First-principles data

| Compound | Case | Functional | Remark | Result |
|---|---|---|---|---|
| bare (110) surface of rutile TiO2 | surface Ti atom (bonded to 4 O, and to 2 F of the adsorbate; 1.2 Å below the adsorbate-free surface's top heavy atom; Ti-O 1.82 to 2.00 Å, Ti-adsorbate F 1.87 to 2.13 Å) beside reacted MoF6 (split into F4MoO (with O from the slab, on O and Ti) and 2 × F (on Ti)), coverage = 0.87/nm2 | r²SCAN ΔSCF on r²SCAN+rVV10 geometries | its lab check passed, but had no case like this; other products may be lower; less sure, as electrons probably drifted into a level that the hole pulls down; less sure for a transition metal in a compound | Ti 2p3/2 CLS relative to the substrate component 0.50 eV; final-state (screening) contribution to the Ti 2p3/2 binding energy shift from the substrate line 0.16 eV |
| bare TiN (100) substrate | surface Ti atom (bonded to 5 N, and to O of the adsorbate; level with the adsorbate-free surface's top heavy atom; one of 2 alike) beside reacted BuPO3H2 (split into C4H10O3P (on Ti) and H (on Ti)), coverage = 0.56/nm2 | RPBE ΔSCF on r²SCAN+rVV10 geometries | its lab check passed, but had no case like this; other products may be lower | Ti 2p3/2 CLS relative to the substrate component 0.46 eV |
| pristine (001) facet of C54-type TiSi2 | surface Ti atom (bonded to 8 Si, and to Cl and Mo of the adsorbate; level with the adsorbate-free surface's top heavy atom; one of 2 alike) beside intact adsorbed MoCl5, coverage = 0.64/nm2 | r²SCAN ΔSCF on r²SCAN+rVV10 geometries | its lab check passed, but had no case like this; the thin slab distorts; the surface is metastable, as it has a lower form; at best metastable, as a reacted form is lower | Ti 2p3/2 CLS relative to the substrate component 0.68 eV; initial-state Ti 2p3/2 chemical shift referenced to the substrate signal 0.93 eV; final-state (screening) contribution to the Ti 2p3/2 binding energy shift from the substrate line -0.25 eV |